compound & symmetry & theory & result \\
\hline
Cm₃SbO₇ & No. 63 & r²SCAN & ⟨V_Bader⟩(Cm) 17.2 Å³; mean atoms-in-molecules (AIM) basin volume for Sb 9.2 Å³; mean atoms-in-molecules (AIM) basin volume for O 13.8 Å³ \\
Sc-Zr compound ScZr₄ & No. 87 & r²SCAN & mean atoms-in-molecules (AIM) basin volume for Sc 13.7 Å³; mean atoms-in-molecules (AIM) basin volume for Zr 25.8 Å³ \\
Ti4ZnGeN2 & P-6m2 & r²SCAN & mean atoms-in-molecules (AIM) basin volume for Ti 9.7 Å³; mean atoms-in-molecules (AIM) basin volume for Zn 20.6 Å³; mean atoms-in-molecules (AIM) basin volume for Ge 20.6 Å³; mean atoms-in-molecules (AIM) basin volume for N 11.4 Å³ \\
Cu₂Ti₃Sb(PO₄)₆ & No. 146 & r²SCAN+U & mean atoms-in-molecules (AIM) basin volume for Cu 14.6 Å³; mean atoms-in-molecules (AIM) basin volume for Ti 7.1 Å³; mean atoms-in-molecules (AIM) basin volume for Sb 8.6 Å³; mean atoms-in-molecules (AIM) basin volume for P 2.8 Å³; mean atoms-in-molecules (AIM) basin volume for O 15.5 Å³ \\
C15H10Cl4N2O5 & P-1 & r²SCAN+rVV10 & mean atoms-in-molecules (AIM) basin volume for C 8.7 Å³; mean atoms-in-molecules (AIM) basin volume for H 4.2 Å³; mean atoms-in-molecules (AIM) basin volume for O 17.5 Å³; mean atoms-in-molecules (AIM) basin volume for N 13.7 Å³; mean atoms-in-molecules (AIM) basin volume for Cl 28.9 Å³ \\
Sc3Co8Al & R3m & r²SCAN & mean atoms-in-molecules (AIM) basin volume for Sc 10.5 Å³; mean atoms-in-molecules (AIM) basin volume for Co 14.7 Å³; mean atoms-in-molecules (AIM) basin volume for Al 11.6 Å³ \\
Ag9Al2Sn & P4/mmm & r²SCAN & mean atoms-in-molecules (AIM) basin volume for Ag 18.2 Å³; mean atoms-in-molecules (AIM) basin volume for Al 12.2 Å³; mean atoms-in-molecules (AIM) basin volume for Sn 20.4 Å³ \\
Ni₈AlB₂ (nickel aluminum boride) & No. 12 & r²SCAN & mean atoms-in-molecules (AIM) basin volume for Ni 11.2 Å³; mean atoms-in-molecules (AIM) basin volume for Al 5.5 Å³; mean atoms-in-molecules (AIM) basin volume for B 7.1 Å³ \\